Task: estimate the SevenNet-0 (machine-learned potential) result for PbTiTeO₆ (space group P312).
Answer: B_0 84 GPa

Q: What does DFT (PBEsol) give for WRu₃N₄ (space group P3m1)?
A: The B_0 is 278 GPa.